Ru2RhNiAl4 (space group R-3m), neutral aluminum-on-ruthenium antisite defect, 32-atom supercell / PBE / average DOS within approximately ±0.4 eV of the Fermi level: 0.306 states/eV per atom
Ge3Si2C (space group Cm), arsenic on the germanium site (next to 1 C), 1 in every 18 substituted / optB86b-vdW (remark: doubtful: it includes the strain energy of another functional's geometry) / substitution energy: 0.50 eV
2H-AlN, neutral nitrogen vacancy, 36-atom supercell / PBE / net magnetic moment of the simulation cell (spin only): 1 Bohr magnetons / maximum local spin moment: 0.263 Bohr magnetons
ordered InSe0.75S0.25 (space group Pm), 2D form, 1L nanosheet / PBE+D3(BJ) (remark: doubtful) / ionization energy: 6.04 eV
N-melilite La2Si3N4O3 (100) surface, 11.7 Å slab / WC / calculated VBM–CBM gap: 1.90 eV
CaMg2Sb2 (space group P-3m1) / r2SCAN / calculated lowest direct bandgap: 2.027 eV
TiCoSi (100) surface (space group Pnma), 12.2 Å slab / RPBE / WF: 4.70 eV
ordered Cd0.5Zn0.5 (11-20) surface (space group P-6m2), 10.2 Å slab / revPBE / surface energy per unit area: 0.53 J/m^2
LiAsF6 (space group R-3), Sn substituting for As, 1 in 4 / PET-OMat-S (machine-learned potential) (remark: doubtful: it relaxed to a cell whose proportions differ from the given one's by over 8%) / substitution energy: 1.09 eV
CoCu3 (space group R-3m) / PBEsol / minimum optical phonon frequency ω_min at the Γ point (imaginary modes negative): 88.84 cm-1
HfMoN2 (space group Pnnm), (100) surface, 10.1 Å film / PBEsol / average DOS within approximately ±0.2 eV of the Fermi level: 0.648 states/eV per atom
In4TeSe2S (space group P3m1) / HSE06@PBE / calculated widest gap in the density of states around E_F: 0.755 eV / calculated HOMO-LUMO gap: 0.755 eV
HfZr2N3 (010) surface (space group Immm), 4.5 Å slab / PBEsol / surface energy per unit area: 1.68 J/m^2
TiAl (space group P-6m2) / MACE-MPA-0 (machine-learned potential) / volume: 16.5 Å³/atom
In5Bi (space group R-3m) / vdW-DF-cx / average DOS within approximately ±0.4 eV of the Fermi level: 0.388 states/eV per atom
β-PbO (space group Pbcm), neutral Cu interstitial, 32-atom cell, Pb-rich / rVV10 / defect formation enthalpy ΔH_f: 2.29 eV